Formula & System & Method & Remark & Result \\
\hline
N DB with three Ga back bonds near the Si3N4/(1-100) GaN interface & located in GaN, interface 2 at a distance of 1.1 Å & HSE06 & one site in one model; this method failed its lab check on Si and SiC & ET,vert(0→-1) − EV(GaN) 2.26 eV; Franck-Condon shift in the final state of the 0 → -1 charge transition 0.70 eV; ET,vert(-1→0) − EV(GaN) 0.93 eV; Franck-Condon shift in the final state of the -1 → 0 charge transition 0.63 eV; ΔQ between the relaxed geometries of charge states 0 and -1 1.8 amu^½ Å \\
an N vacancy near the interface of pseudomorphic Al0.5Ga0.5N on GaN(0001) & 4.1 Å into the Al0.5Ga0.5N from interface 2, the N face, (000-1), of GaN against Al0.5Ga0.5N, at a site bonded to 2 Al + 2 Ga & HSE06 & one site in one model; a metastable level; this method missed its lab check & ET,vert(+2→+1) − EV(GaN) 1.41 eV; Franck-Condon shift in the final state of the +2 → +1 charge transition 1.08 eV; ΔQ between the relaxed geometries of charge states +2 and +1 3.8 amu^½ Å \\